Calculations on a substitutional aluminum impurity at the silver site (AlAg) in α-silver gallate (1 in 7) with HSE06 yield a calculated widest gap near the Fermi level of 1.078 eV and a calculated gap between filled and empty levels of 1.078 eV. When undoped AgGaO2 (α, delafossite, R-3m) is measured, the band gap is 2.38 eV.
Calculations on a neutral Ar interstitial in La2FeIr4Ge3 (P-4m2) (30-atom cell, from the pure elements) with PET-OMat-S (machine-learned potential) (remark: not the ground state) yield a defect formation energy of 6.07 eV.
With LDA, we obtain for the (001) facet of Ca3CrN3 (Cmcm) (7.5 Å film) a work function of 2.39 eV.
With r2SCAN+rVV10, we obtain for a neutral Cu vacancy in CuAuF5 (C2/c) (28-atom cell) a mean outward shift of the defect site's first shell of neighbours of 0.176 Å and a largest shift of a host atom of 0.641 Å.
With MACE-MPA-0 (machine-learned potential), we obtain for a neutral tellurium-site vacancy (VTe) in Pb2CdSeTe2 (P-3m1) (24-atom cell, from the pure elements) a defect formation energy of 1.33 eV.
With HSE06, we obtain for a neutral Mn vacancy in Mg2MnNi3 (P63/mmc) (36-atom cell) a density of states within about 0.4 eV of the Fermi level of 0.419 states/eV per atom, a spin polarisation near the Fermi level of -23.10 %, a net spin moment of the cell of 24.2 μB and a largest spin moment on one atom of 3.956 μB.
Calculations on a neutral manganese-site vacancy (VMn) in ZrMnGa5 (P4/mmm) (28-atom cell) with PBEsol+DMFT yield a largest lasting moment of a d shell in the paramagnet of 1.665 μB and a largest instantaneous moment of a d shell of 2.460 μB.
With HSE06, we obtain for neutral scandium on the yttrium site (ScY) in Y2Sc2O (P4/mmm) (30-atom cell) a density of states within about 0.4 eV of the Fermi level of 0.803 states/eV per atom.